Within r2SCAN+rVV10, a top Co atom (originally bonded to 5 Cl) carrying 1 py (py = pyridine) on CoCl2(10-14) (1.49 nm² cell) is found to have an atoms-in-molecules (AIM) Bader charge of Co of 1.25 e, a total ligand charge by Bader partitioning of 0.11 e, a displacement of the Co atom toward the vacuum of 0.34 Å, a bond length from the Co atom to its nearest bonded surface atom of 2.38 Å and a number of bonds still linking the Co atom to the surface of 5.
Within r2SCAN+rVV10, the added Co atom (originally bonded to 3 Co) carrying 2 Cl and 2 NH3 on Co(0001) + adatom (1.31 nm² slab cell) (remark: a state may be metastable) is found to have an atoms-in-molecules (AIM) Bader charge of Co of 0.69 e, a total ligand charge by Bader partitioning of -1.10 e, a displacement of the Co atom toward the vacuum of 0.28 Å, a bond length from the Co atom to its nearest bonded surface atom of 2.37 Å and a number of bonds still linking the Co atom to the surface of 3.
Mo-site Co in free-standing 2H-MoSe2 single layer was studied in HSE06 (remark: such sites, shapes and spins missed their lab check), where its Q_B(Co) at q = 0 equals 0.67 e, its total magnetic moment (spin only) in charge state -1 equals 4 μB, its Co–Se bond length to the nearest neighbor (q = -1) equals 2.40 Å, its Q_B(Co) at q = -1 equals 0.69 e, its total magnetic moment (spin only) in charge state -2 equals 5 μB and its Co–Se bond length to the nearest neighbor (q = -2) equals 2.53 Å.